Computed values

Nb<sub>3</sub>WNi<sub>4</sub>Si<sub>4</sub> [Pm], ε<sub>biax</sub> = -2.4% in the (001) plane | DFT (PBEsol) | a-axis lattice constant 5.998 angstrom | unit-cell edge length b 3.543 angstrom | length of lattice vector c 7.175 angstrom | density ρ 8.818 g/cm3 | average nearest-neighbour interatomic distance 2.360 angstrom | shortest Nb–neighbor distance in the first coordination shell 2.572 angstrom
ordered WGe<sub>0.2</sub>Si<sub>1.8</sub> [Fmm2], uniaxial [010] strain of -1.6% | DFT (PBE) | a-axis lattice constant 4.593 angstrom | unit-cell edge length b 22.56 angstrom | length of lattice vector c 7.930 angstrom | density ρ 10.06 g/cm3 | average nearest-neighbour interatomic distance 2.596 angstrom | shortest W–neighbor distance in the first coordination shell 2.581 angstrom
Rb<sub>2</sub>Te [P6<sub>3</sub>/mmc], at p = 1.5 GPa | DFT-LDA | a-axis lattice constant 5.800 angstrom | length of lattice vector c 7.307 angstrom | density ρ 4.657 g/cm3 | average nearest-neighbour interatomic distance 3.450 angstrom | shortest Te–neighbor distance in the first coordination shell 3.349 angstrom | first-shell Te bond distance (max.) 3.815 angstrom [expt.: Rb2Te (phase not stated) at ambient pressure: density 3.62 g/cm³ (pycnometric)]
Ru<sub>2</sub>Co<sub>4</sub>NiPt [P2/m], ε<sub>biax</sub> = +1.5% in the (010) plane | DFT (PBE) | a-axis lattice constant 4.529 angstrom | unit-cell edge length b 2.582 angstrom | length of lattice vector c 8.782 angstrom | density ρ 11.33 g/cm3 | average nearest-neighbour interatomic distance 2.569 angstrom | shortest Pt–neighbor distance in the first coordination shell 2.582 angstrom
ordered Sn<sub>0.2</sub>Si<sub>0.8</sub>C [R3m] | DFT (PBEsol) | a-axis lattice constant 3.175 angstrom | length of lattice vector c 39.17 angstrom | density ρ 4.239 g/cm3 | average nearest-neighbour interatomic distance 1.901 angstrom
PtNi<sub>3</sub>Ge<sub>2</sub>Si<sub>2</sub> [Pm], uniaxial [001] strain of +1% | DFT (PBEsol) | a-axis lattice constant 5.301 angstrom | unit-cell edge length b 3.450 angstrom | length of lattice vector c 5.842 angstrom | density ρ 8.900 g/cm3 | average nearest-neighbour interatomic distance 2.327 angstrom | shortest Ni–neighbor distance in the first coordination shell 2.293 angstrom
Ge<sub>2</sub>Ga<sub>2</sub>Te<sub>5</sub> [P-3m1] | r2SCAN+rVV10 | a-axis lattice constant 4.089 angstrom | length of lattice vector c 16.74 angstrom | density ρ 6.321 g/cm3 | average nearest-neighbour interatomic distance 2.814 angstrom
Hf<sub>2</sub>ZrS<sub>6</sub> [R-3] | PBE+D3(BJ) | a-axis lattice constant 6.252 angstrom | length of lattice vector c 17.23 angstrom | density ρ 5.471 g/cm3 | average nearest-neighbour interatomic distance 2.538 angstrom | shortest Hf–neighbor distance in the first coordination shell 2.535 angstrom | first-shell Hf bond distance (max.) 2.536 angstrom